r2SCAN ΔSCF run on tetragonal rutile SnO₂, pair made of a vacant tin site and a niobium dopant on a tin site, charge -3, atom: Nb with 6 O at 1.82 to 2.17 Å, part of the defect (remark: such values missed their lab check, which had only other elements) finished: Nb 3d XPS chemical shift vs. Nb on the Sn site (q = +1) = -2.18 eV, Nb 3d BE shift due to initial-state effects, relative to the Nb-on-Sn defect at q = +1 = -2.44 eV, Nb 3d XPS shift due to final-state effects (referenced to niobium substituting for tin in the +1 charge state) = 0.26 eV
rev-vdW-DF2 run on H2 adsorbed on Al/Ni-terminated NiAl(110) (remark: this method missed its lab check) finished: energy of adsorption (negative = exothermic) = -0.04 eV
RPBE + transition-state theory with r2SCAN vibrations run on HfSi₂ (Cmcm), vacant hafnium site (remark: the same calculation in r2SCAN missed its lab check on diffusion in compounds; a lower path may exist) finished: log10 of the defect diffusion coefficient along the b axis in cm²/s at 300 °C = -49.2
transition-state theory on rev-vdW-DF2//r2SCAN+rVV10 run on bare (111) face of copper, reaction OctPO3H2 → C8H18O3P* + H* (by O-H scission; OctPO3H2 = octylphosphonic acid), supercell area 1.48 nm², p_gas = 10 Pa (remark: this method missed its lab check on sticking probabilities; crowded by its periodic images) finished: Arrhenius activation energy of the surface reaction starting from the adsorbed state at 250 °C = 0.57 eV, log10[k(250 °C)/s⁻¹] for the adsorbed precursor state reacting = 7.9, log10(k_rev/s⁻¹) at 250 °C = 6.2, log10 of the reactive sticking coefficient at 250 °C = 0.0